First-principles data

GGA-PBEsol predicts that a neutral boron vacancy (VB) (site 7 of 9) in monoclinic B12P6As3BiSb2 (space group Pm, no. 6) (24-atom supercell, referenced to the pure elements) has a formation energy of 0.68 eV.

r²SCAN predicts that neutral hydrogen at an interstitial site (H_i) in trigonal TaMoN2 (space group P3m1, no. 156) (supercell size: 32 atoms) has a density of states within about 0.4 eV of the Fermi level of 0.356 states/eV per atom.